compound	case	theory	remark	initial-state contribution to the Zn 1s binding energy shift from the average over Zn atoms in the defect-free film [eV]	change in the atom's initial-state Zn 1s binding energy on introducing the defect [eV]
amorphous InGaZnO4 of low density (5.24 g/cm³)	Zn atom (bonded to 4 O; 3.36 Å from the defect) at an O vacancy (charge +2; the missing O was bonded to 1 Ga and 2 Zn; nearest metals Zn at 2.1 Å, Zn at 3.1 Å, Zn at 3.3 Å, Zn at 3.4 Å and In at 3.4 Å)	DFT-r2SCAN	not checked against measurements; a learned potential made the glass; includes a lasting rearrangement of the glass; without the cell's charged background, about 0.2 eV higher per unit of positive charge; with the core hole its sign may differ	0.22	0.29